We ran r2SCAN+rVV10 on a surface O atom (bonded to H and Si, and to Ti of the adsorbate; donating an H bond to O; 0.1 Å above the adsorbate-free surface's top heavy atom) beside intact adsorbed TiI4 on Si(100)(2×1) with 0.5 ML OH and 0.5 ML H paired on each dimer, with OH confined to one side of the row (coverage 0.85 × 10¹⁴ cm⁻²) (remark: the surface is metastable, as it has a lower form) and found that its bond length O-H is 0.98 Å, its bond length O-Si is 1.73 Å, its bond length O-Ti (to the adsorbate) is 2.20 Å and its hydrogen-bond length from H to its acceptor (donated to O) is 1.98 Å.
We ran HSE06 on the C_O–H_i complex in cubic In2O3 (net spin moment: 0 μB for charge +3, 1 μB for charge +2, metastable defect configuration for charge +3) (remark: it has rearranged away from the named sites; one charge is never the lowest (negative U); such values missed their lab check) and found that its relaxation energy (charge +3, from the geometry of charge +2) is 1.19 eV, its Huang Rhys factor (charge +3, from the geometry of charge +2) is 48, its effective phonon energy (charge +3, along the +3/+2 configuration coordinate) is 22 meV and its effective phonon energy (charge +2, along the +3/+2 configuration coordinate) is 28 meV.
When S out-diffusion at the (0001) face of ferromagnetic cobalt (θ = 2.1 S atoms nm⁻², segregation from the preferred site 2.15–4.3 Å deep to the preferred surface site) is calculated with BEEF-vdW on rescaled rev-vdW-DF2 geometries (remark: not checked against measurements; metastable, as a structure with a displaced host atom lies lower; the saddle leads to a state with a displaced host atom; not the effective barrier, as the route passes a lower minimum that would trap the atom), the energy of the saddle point relative to the starting site (without zero-point energy) is 0.13 eV.
We ran ωB97M-V/SMD//B3LYP-D4 on the oxidation of the Si–Si bond in the silicon cluster model SiH2(OH)-SiH3 by ClO⁻ in aqueous solution (one-step oxidation pathway at c_etchant = 1 M, model with 3 additional explicit H₂O) (remark: this method missed its lab check; only the oxidant's O transfer was searched, and its Cl transfer may be much faster) and found that its Gibbs energy barrier at 25 °C (largest rise from the reactants or any minimum reached first) is 36.9 kJ/mol, its log10 of the Eyring rate per bond in s⁻¹ (25 °C, 1 mol/L of etchant) is 6.3 and its log10 of the second-order Eyring rate constant per bond in L mol⁻¹ s⁻¹ (25 °C, dilute limit) is 6.3.
When As on N's site next to Sc on Ga's site in wurtzite GaN (P63mc) (charge +2, spin 1, about Cs symmetry, nucleus: N with 4 Ga at 1.91 to 1.97 Å, 3.24 Å from the atom with the most spin, mean of 2 alike) is calculated with HSE06, the principal ¹⁴N hyperfine value (smallest in size) is 0.75 MHz, the principal ¹⁴N hyperfine value (middle in size) is 0.93 MHz, the principal ¹⁴N hyperfine value (largest in size) is 8.41 MHz and the core-polarization part of the isotropic ¹⁴N hyperfine coupling is -2.61 MHz.
When the reaction Co(CO)2* → Co(CO)* + CO* on Al/Co-terminated CoAl(110) precovered with 13.2 Al per nm² (0.91 nm² cell) is calculated with optB88-vdW//rev-vdW-DF2 (remark: the same calculation in rev-vdW-DF2 missed its lab check on clean surfaces' barriers), the activation barrier from the adsorbed reactant is 0.63 eV, the reverse activation barrier from the separately adsorbed products is 1.11 eV and the energy of the transition state less that on the clean surface, both relative to the gas is -0.72 eV.
We ran r2SCAN on r2SCAN+rVV10 geometries on intact adsorbed GaMe3 on AlN(10-10), with one NH2 on each top Al and one H on each top N (coverage 1.08 per nm²) and found that its shift of the vacuum level by the adsorbate (relative to the adsorbate-free surface) is 0.97 eV.
When gaseous TiF4(OMe2) (name: (dimethyl ether)tetrafluorotitanium) is calculated with binary-encounter-Bethe (BEB) theory on G0W0 levels//ωB97X-D3(BJ) (remark: not checked against measurements), the electron-impact ionization rate coefficient (Maxwellian electrons, kT = 2 eV) is 7.2e-17 m³/s, the electron-impact ionization rate coefficient (Maxwellian electrons, kT = 3 eV) is 1e-15 m³/s, the electron-impact ionization rate coefficient (Maxwellian electrons, kT = 5 eV) is 1e-14 m³/s and the electron-impact ionization rate coefficient (Maxwellian electrons, kT = 10 eV) is 7.3e-14 m³/s.
We ran rev-vdW-DF2 on the reaction Al(iPr-amd)I* → Al(iPr-amd)* + I* on Al/Cu-terminated θ-CuAl2(101) (iPr-amd: N,N'-diisopropylacetamidinate) (remark: this method puts whole depositions too far uphill) and found that its reaction energy (each species adsorbed separately) is 0.06 eV.
We ran HSE06 on the B_Mg–Na_Mg complex in MgO (Fm-3m, cubic) (charge +1, spin 1/2, about C1 symmetry, nucleus: B with 3 O at 1.38 to 1.41 Å and 3 Mg at 2.41 to 2.45 Å, part of the defect, 2.96 Å from the atom with the most spin) (remark: in a test radical the isotropic part was over 25% off the all-electron value) and found that its principal ¹¹B hyperfine value (smallest in size) is -0.76 MHz, its principal ¹¹B hyperfine value (middle in size) is -0.95 MHz, its principal ¹¹B hyperfine value (largest in size) is 1.62 MHz and its core-polarization part of the isotropic ¹¹B hyperfine coupling is 0.07 MHz.
We ran G0W0@r2SCAN + r2SCAN relaxation energies on the Co_i defect in ferroelectric Ta2Bi2SrO9 (remark: a lower state may be missing; less sure for a partly filled d or f shell; the host's gap is unsure; not converged with the cell's size; not checked against measurements) and found that its transition level above valence band (+2/+1) is 2.63 eV.
We ran GGA-PBEsol on hafnium at the Σ5 (210)[001] symmetric tilt grain boundary in fcc copper (one impurity atom per 0.86 nm²) (remark: only its sign in r2SCAN was checked against measurements) and found that its Rice-Wang change in the work of separation per solute atom (negative if embrittling) (solute at its most stable site on either fracture surface) is 0.57 eV.
When the Co_Al defect in alpha-Al2O3 (R-3c, rhombohedral) (charge +1, spin 1/2, about C3 symmetry, nucleus: Al with 6 O at 1.83 to 2.01 Å, 2.64 Å from the atom with the most spin) is calculated with r2SCAN on HSE06 geometries, the quadrupole coupling eQVzz/h of ²⁷Al is 4.39 MHz and the net spin on the atom (in its Voronoi cell) is 0.002 electrons.
When an O atom (bonded to 1 In, 2 Ga and 1 Zn; 2.69 Å from the defect) at an O vacancy holding one H (charge +1; as H on metal; the missing O was bonded to 1 Ga and 3 Zn; nearest metals Zn at 1.9 Å, Zn at 1.9 Å, Ga at 2.4 Å, Zn at 3.0 Å and Ga at 3.4 Å) in In-Ga-Zn oxide (amorphous, 1:3:2 metal atomic ratio) is calculated with LAK on r2SCAN geometries (remark: such values missed their lab check; a learned potential made the glass; the sign means little, as η is near 1), the quadrupole coupling C_Q of ¹⁷O is 2.78 MHz.
When WCl5 + GeH4 → WHCl4 + GeH3Cl (gas-phase ligand exchange) is calculated with PW6B95-D3(BJ)//ωB97X-D3(BJ) (remark: not checked against measurements; strong spin-orbit coupling is left out), the activation enthalpy at 298 K (from separated reactants, doublet path) is 63.8 kJ/mol.
We ran HSE06 (relaxed in HSE06) on a water interstitial (H2O or 2 OH) in amorphous In-Ga-Zn oxide of atomic ratio In:Ga:Zn = 1:1:2 (at a site beside a void where it rests at charge 0 as two hydroxyls, with O bonded to Zn at 2.06 Å, Zn at 2.08 Å, In at 2.18 Å, and O bonded to Ga at 1.90 Å, Zn at 2.07 Å) (remark: a learned potential made the glass; not checked against measurements, and a related check on crystals missed; one site in one model; includes a lasting rearrangement of the glass) and found that its energy as two hydroxyls less that as the whole molecule is -0.63 eV.